First-principles data

## Cs2RuCl6 (space group Fm-3m), -0.75% uniaxial strain along [001]
CHGNet 0.3.0 (machine-learned potential) results
E(ε) − E(0): 0.043 meV atom⁻¹
σ (uniaxial, tension positive): -0.049 GPa

## orthorhombic ordered Ge₀.₈₇₅Si₀.₁₂₅ (space group Amm2, No. 38), shear strain of +2.25% between the [001] and [100] directions
DFT-r2SCAN results
E(ε) − E(0): 2.343 meV atom⁻¹
shearing stress: 1.543 GPa